{"compound": "Cu4Te2SeS", "space_group": "I-42m, #121", "method": "r2SCAN", "interband imaginary permittivity ε″ at 3 eV": 1.6, "interband imaginary permittivity ε″ at 5 eV": 6.4}
{"compound": "SnHgCu2Te2S2", "space_group": "C2, #5", "method": "r2SCAN+rVV10", "interband imaginary permittivity ε″ at 0.5 eV": 3.9, "interband imaginary permittivity ε″ at 0.75 eV": 4.4, "interband imaginary permittivity ε″ at 1 eV": 5.0, "interband imaginary permittivity ε″ at 1.25 eV": 7.9, "interband imaginary permittivity ε″ at 1.5 eV": 10, "interband imaginary permittivity ε″ at 2 eV": 7.2}
{"compound": "AuAsTe", "space_group": "Cm, #8", "method": "r2SCAN+rVV10", "interband imaginary permittivity ε″ at 0.5 eV": 79, "interband imaginary permittivity ε″ at 0.75 eV": 45, "interband imaginary permittivity ε″ at 1 eV": 42, "interband imaginary permittivity ε″ at 1.25 eV": 32, "interband imaginary permittivity ε″ at 1.5 eV": 24, "interband imaginary permittivity ε″ at 2 eV": 17}
{"compound": "Zr2Mo3Ir", "space_group": "P63/mmc", "method": "r2SCAN", "interband imaginary permittivity ε″ at 0.5 eV": 77, "interband imaginary permittivity ε″ at 0.75 eV": 65, "interband imaginary permittivity ε″ at 1 eV": 53, "interband imaginary permittivity ε″ at 1.25 eV": 47, "interband imaginary permittivity ε″ at 1.5 eV": 36, "interband imaginary permittivity ε″ at 2 eV": 30}
{"compound": "Sc2RhIn8", "space_group": "P4/mmm", "method": "r2SCAN", "interband imaginary permittivity ε″ at 3 eV": 15, "interband imaginary permittivity ε″ at 5 eV": 7.9}
{"compound": "PbCdNa2", "space_group": "F-43m, #216", "method": "r2SCAN", "interband imaginary permittivity ε″ at 3 eV": 13, "interband imaginary permittivity ε″ at 5 eV": 3.1}
{"compound": "SnAl2Ga4", "space_group": "P-1, #2", "method": "r2SCAN", "interband imaginary permittivity ε″ at 0.5 eV": 207, "interband imaginary permittivity ε″ at 0.75 eV": 142, "interband imaginary permittivity ε″ at 1 eV": 106, "interband imaginary permittivity ε″ at 1.25 eV": 69, "interband imaginary permittivity ε″ at 1.5 eV": 49, "interband imaginary permittivity ε″ at 2 eV": 26}
{"compound": "InZn2Au6", "space_group": "C2/m, #12", "method": "r2SCAN", "interband imaginary permittivity ε″ at 3 eV": 8.5, "interband imaginary permittivity ε″ at 5 eV": 4.2}
{"compound": "Y6GaS4", "space_group": "Cmcm", "method": "r2SCAN", "interband imaginary permittivity ε″ at 0.5 eV": 68, "interband imaginary permittivity ε″ at 0.75 eV": 37, "interband imaginary permittivity ε″ at 1 eV": 27, "interband imaginary permittivity ε″ at 1.25 eV": 22, "interband imaginary permittivity ε″ at 1.5 eV": 16, "interband imaginary permittivity ε″ at 2 eV": 11}
{"compound": "Co3Fe", "space_group": "I4/mmm, #139", "method": "r2SCAN", "interband imaginary permittivity ε″ at 0.5 eV": 36, "interband imaginary permittivity ε″ at 0.75 eV": 27, "interband imaginary permittivity ε″ at 1 eV": 29, "interband imaginary permittivity ε″ at 1.25 eV": 26, "interband imaginary permittivity ε″ at 1.5 eV": 23, "interband imaginary permittivity ε″ at 2 eV": 22}
{"compound": "Ni2Zr9P4", "space_group": "P4/mbm, #127", "method": "r2SCAN", "interband imaginary permittivity ε″ at 0.5 eV": 77, "interband imaginary permittivity ε″ at 0.75 eV": 46, "interband imaginary permittivity ε″ at 1 eV": 30, "interband imaginary permittivity ε″ at 1.25 eV": 24, "interband imaginary permittivity ε″ at 1.5 eV": 22, "interband imaginary permittivity ε″ at 2 eV": 19}
{"compound": "InAg2CaS4", "space_group": "I-42m, #121", "method": "r2SCAN", "interband imaginary permittivity ε″ at 0.5 eV": 0.00, "interband imaginary permittivity ε″ at 0.75 eV": 0.23, "interband imaginary permittivity ε″ at 1 eV": 0.65, "interband imaginary permittivity ε″ at 1.25 eV": 0.60, "interband imaginary permittivity ε″ at 1.5 eV": 0.88, "interband imaginary permittivity ε″ at 2 eV": 1.2}
{"compound": "HgTm", "space_group": "Pm-3m, #221", "method": "r2SCAN", "interband imaginary permittivity ε″ at 3 eV": 14, "interband imaginary permittivity ε″ at 5 eV": 4.2}
{"compound": "Ga2YbH2", "space_group": "P-3m1, #164", "method": "r2SCAN", "interband imaginary permittivity ε″ at 3 eV": 15, "interband imaginary permittivity ε″ at 5 eV": 9.2}
{"compound": "Sc6Ge2PTe3", "space_group": "C2/m, #12", "method": "r2SCAN", "interband imaginary permittivity ε″ at 0.5 eV": 0.46, "interband imaginary permittivity ε″ at 0.75 eV": 1.7, "interband imaginary permittivity ε″ at 1 eV": 5.6, "interband imaginary permittivity ε″ at 1.25 eV": 12, "interband imaginary permittivity ε″ at 1.5 eV": 15, "interband imaginary permittivity ε″ at 2 eV": 14}
{"compound": "AlNb14Ti", "space_group": "P4/mmm, #123", "method": "r2SCAN", "interband imaginary permittivity ε″ at 3 eV": 18, "interband imaginary permittivity ε″ at 5 eV": 17}
{"compound": "Co4Ba3Ge4", "space_group": "I-43m, #217", "method": "r2SCAN", "interband imaginary permittivity ε″ at 3 eV": 10, "interband imaginary permittivity ε″ at 5 eV": 7.5}
{"compound": "CuTbGe", "space_group": "P63mc, #186", "method": "r2SCAN", "interband imaginary permittivity ε″ at 0.5 eV": 9.8, "interband imaginary permittivity ε″ at 0.75 eV": 7.1, "interband imaginary permittivity ε″ at 1 eV": 15, "interband imaginary permittivity ε″ at 1.25 eV": 56, "interband imaginary permittivity ε″ at 1.5 eV": 28, "interband imaginary permittivity ε″ at 2 eV": 19}
{"compound": "Ba3ScSb2O9", "space_group": "P-3m1", "method": "r2SCAN", "interband imaginary permittivity ε″ at 3 eV": 0.71, "interband imaginary permittivity ε″ at 5 eV": 1.0}
{"compound": "Ga3Cu4Mg2", "space_group": "Cmce, #64", "method": "r2SCAN", "interband imaginary permittivity ε″ at 0.5 eV": 101, "interband imaginary permittivity ε″ at 0.75 eV": 59, "interband imaginary permittivity ε″ at 1 eV": 46, "interband imaginary permittivity ε″ at 1.25 eV": 37, "interband imaginary permittivity ε″ at 1.5 eV": 26, "interband imaginary permittivity ε″ at 2 eV": 17}
{"compound": "Y5S6", "space_group": "C2/m", "method": "r2SCAN", "interband imaginary permittivity ε″ at 3 eV": 0.61, "interband imaginary permittivity ε″ at 5 eV": 4.7}
{"compound": "Bi2ZnSr2", "space_group": "Ibam, #72", "method": "r2SCAN+rVV10", "interband imaginary permittivity ε″ at 0.5 eV": 0.28, "interband imaginary permittivity ε″ at 0.75 eV": 0.78, "interband imaginary permittivity ε″ at 1 eV": 1.4, "interband imaginary permittivity ε″ at 1.25 eV": 2.5, "interband imaginary permittivity ε″ at 1.5 eV": 5.2, "interband imaginary permittivity ε″ at 2 eV": 13}
{"compound": "Er3Cu4Ge4", "space_group": "Immm", "method": "r2SCAN", "interband imaginary permittivity ε″ at 0.5 eV": 37, "interband imaginary permittivity ε″ at 0.75 eV": 22, "interband imaginary permittivity ε″ at 1 eV": 14, "interband imaginary permittivity ε″ at 1.25 eV": 14, "interband imaginary permittivity ε″ at 1.5 eV": 15, "interband imaginary permittivity ε″ at 2 eV": 18}
{"compound": "Fe2PtCu", "space_group": "Cmmm", "method": "r2SCAN", "interband imaginary permittivity ε″ at 3 eV": 14, "interband imaginary permittivity ε″ at 5 eV": 7.1}
{"compound": "Au2Nb4Ta3", "space_group": "C2/m, #12", "method": "r2SCAN", "interband imaginary permittivity ε″ at 3 eV": 15, "interband imaginary permittivity ε″ at 5 eV": 11}
{"compound": "Sb4As2Se3", "space_group": "C2/m, #12", "method": "r2SCAN+rVV10", "interband imaginary permittivity ε″ at 3 eV": 20, "interband imaginary permittivity ε″ at 5 eV": 5.6}
{"compound": "Pt4MgSr", "space_group": "F-43m, #216", "method": "r2SCAN", "interband imaginary permittivity ε″ at 0.5 eV": 66, "interband imaginary permittivity ε″ at 0.75 eV": 43, "interband imaginary permittivity ε″ at 1 eV": 31, "interband imaginary permittivity ε″ at 1.25 eV": 32, "interband imaginary permittivity ε″ at 1.5 eV": 24, "interband imaginary permittivity ε″ at 2 eV": 16}
{"compound": "La2PdPt4As3", "space_group": "P-4m2", "method": "r2SCAN", "interband imaginary permittivity ε″ at 0.5 eV": 45, "interband imaginary permittivity ε″ at 0.75 eV": 27, "interband imaginary permittivity ε″ at 1 eV": 19, "interband imaginary permittivity ε″ at 1.25 eV": 15, "interband imaginary permittivity ε″ at 1.5 eV": 19, "interband imaginary permittivity ε″ at 2 eV": 17}
{"compound": "Zn3Pd4Ti", "space_group": "I4/mmm, #139", "method": "r2SCAN", "interband imaginary permittivity ε″ at 0.5 eV": 38, "interband imaginary permittivity ε″ at 0.75 eV": 35, "interband imaginary permittivity ε″ at 1 eV": 36, "interband imaginary permittivity ε″ at 1.25 eV": 36, "interband imaginary permittivity ε″ at 1.5 eV": 34, "interband imaginary permittivity ε″ at 2 eV": 35}
{"compound": "ZnAgBa", "space_group": "P-6m2, #187", "method": "r2SCAN", "interband imaginary permittivity ε″ at 0.5 eV": 35, "interband imaginary permittivity ε″ at 0.75 eV": 31, "interband imaginary permittivity ε″ at 1 eV": 38, "interband imaginary permittivity ε″ at 1.25 eV": 22, "interband imaginary permittivity ε″ at 1.5 eV": 14, "interband imaginary permittivity ε″ at 2 eV": 9.1}
{"compound": "RhMgP", "space_group": "Pnma, #62", "method": "r2SCAN", "interband imaginary permittivity ε″ at 0.5 eV": 32, "interband imaginary permittivity ε″ at 0.75 eV": 26, "interband imaginary permittivity ε″ at 1 eV": 24, "interband imaginary permittivity ε″ at 1.25 eV": 28, "interband imaginary permittivity ε″ at 1.5 eV": 22, "interband imaginary permittivity ε″ at 2 eV": 10}
{"compound": "Al3Ag2Y2", "space_group": "C2/m, #12", "method": "r2SCAN", "interband imaginary permittivity ε″ at 0.5 eV": 57, "interband imaginary permittivity ε″ at 0.75 eV": 51, "interband imaginary permittivity ε″ at 1 eV": 40, "interband imaginary permittivity ε″ at 1.25 eV": 31, "interband imaginary permittivity ε″ at 1.5 eV": 22, "interband imaginary permittivity ε″ at 2 eV": 16}